Simulation summary

ScPtAg2 [P4/mmm], at 10 GPa
functional: PBEsol
remark: without LO-TO splitting
maximum zone-center phonon frequency (no LO-TO splitting): 240 cm^-1

MgIn2SeS3 [P1], +1.2% uniaxial strain along [100]
functional: r2SCAN
lowest q = 0 optical phonon frequency ν<sub>opt</sub> (minus sign if imaginary): 78.28 cm^-1
direction-averaged optical dielectric constant: 5.077
isotropically averaged refractive index n(λ → ∞): 2.253

Co<sub>3</sub>Cd<sub>2</sub>B<sub>2</sub> (cobalt cadmium boride) [Cmmm]
functional: PET-OMat-S (machine-learned potential)
remark: without LO-TO splitting
maximum zone-center phonon frequency (no LO-TO splitting): 818 cm^-1

intermetallic NbMnRu<sub>2</sub> [P4/mmm]
functional: r2SCAN-L
DOS within ~0.2 eV of E<sub>F</sub>: 0.539 states/eV per atom
mean Fermi velocity ⟨v<sub>F</sub>⟩: 3.645 10⁵ m/s
near-E<sub>F</sub> spin polarization: 55.22 %
maximum spin magnetic moment on a single atom: 3.526 μ_B